PBE0-D3(BJ)//ωB97X-D3(BJ) predicts that the gas-phase dissociative ionization e⁻ + B(SH)2 → B(SH) + SH⁺ + 2 e⁻ (remark: not checked against measurements) has a 0 K thermochemical limit for the reaction of 14.11 eV.